{"compound": "zincblende Si0.5Ge0.5", "space_group": "F-43m, no. 216", "system": "(110) slab, d_slab = 9.8 Å, hydrogen termination", "method": "revTPSS", "remark": "doubtful: it includes the strain energy of another functional's geometry", "surface energy referenced to the bulk and molecular H2 [J/m2]": 0.249}
{"compound": "4H-Ge", "system": "(0001) slab, d_slab = 6.6 Å, hydrogen termination", "method": "r2SCAN+D3(BJ)", "remark": "doubtful: it includes the strain energy of another functional's geometry", "surface energy referenced to the bulk and molecular H2 [J/m2]": 0.378}
{"compound": "zinc-blende SnC", "space_group": "F-43m", "system": "(110) surface, 9.0 Å film, hydrogen-capped", "method": "GGA-PBE", "surface energy referenced to the bulk and molecular H2 [J/m2]": -0.236}
{"compound": "diamond cubic Si", "space_group": "Fd-3m", "system": "(110) surface, 13.6 Å film, hydrogen-capped", "method": "PET-OMat-S (machine-learned potential)", "surface energy referenced to the bulk and molecular H2 [J/m2]": 0.087}
{"compound": "3C-SiC", "system": "(110) slab, d_slab = 9.2 Å, hydrogen termination", "method": "PBE+D3(BJ)", "remark": "doubtful: it includes the strain energy of another functional's geometry", "surface energy referenced to the bulk and molecular H2 [J/m2]": 0.236}
{"compound": "Si3GeSn2", "space_group": "P3m1, no. 156", "system": "(11-20) slab, d_slab = 6.1 Å, hydrogen termination", "method": "r²SCAN", "surface energy referenced to the bulk and molecular H2 [J/m2]": 0.046}
{"compound": "alpha-Sn", "space_group": "Fd-3m, no. 227", "system": "(001) slab, d_slab = 11.6 Å, hydrogen termination", "method": "GGA-PBE", "surface energy referenced to the bulk and molecular H2 [J/m2]": 0.651}
{"compound": "C", "space_group": "R-3, no. 148", "system": "(10-11) slab, d_slab = 13.4 Å, hydrogen termination", "method": "r²SCAN", "surface energy referenced to the bulk and molecular H2 [J/m2]": -1.683}